Simulation summary

Compound & Case & Theory & Remark & Electric quadrupole coupling constant C_Q of the O-17 nucleus [MHz] \\
\hline
amorphous InGaZnO4 generated with a cooling rate of 3 K/ps & O atom (bonded to 1 In and 2 Ga at 1.82 to 2.22 Å), quenched, defect-free, sample ID 8 & HSE06 on r2SCAN geometries & such values missed their lab check; a learned potential made the glass & 5.22 \\